DFT results

We ran HSE06+D3(BJ) on Ti2HgCl4 (C2/m, no. 12) (at a pressure of 2 GPa) and found that its theoretical band gap is 0.52 eV.
When InMnGaF6 (P312, no. 149) (under biaxial strain of +3% in the (0001) plane, other dimensions fixed) is calculated with AM05, the magnetic moment is 0.56 μB per atom.
We ran HSE06 hybrid DFT on BaTiPb2O6 (P4mm) (remark: without LO-TO splitting) and found that its highest zone-center phonon is 832 cm⁻¹.
When In4NAs2Sb (P3m1, no. 156) is calculated with PET-MAD-S 1.6 (machine-learned potential), the volume is 26.3 Å³ per atom.